Computed values

calcium lanthanum rhodium phosphide CaLaRh2P2 (Imm2, no. 44)
functional: r2SCAN
formation energy: -1.24 eV/atom

Ba2CuN2 (I4/mmm)
functional: r²SCAN+rVV10
formation energy: -0.52 eV/atom

ScTa3C4 (Pm-3m)
functional: r2SCAN
formation energy: -0.78 eV/atom

potassium magnesium oxide K2Mg2O3 (P2_1/c, no. 14)
functional: r²SCAN+rVV10
formation energy: -2.23 eV/atom

GeCN2 (R-3m, no. 166)
functional: r²SCAN+D4
formation energy: 0.35 eV/atom

Ti2W (I4/mmm)
functional: BEEF-vdW
formation energy: 0.06 eV/atom

barium silver antimonide BaAg3Sb2 (P-3m1, no. 164)
functional: r2SCAN
formation energy: -0.40 eV/atom

cesium barium oxide Cs2BaO2 (I-42d, no. 122)
functional: HSE06
formation energy: -1.50 eV/atom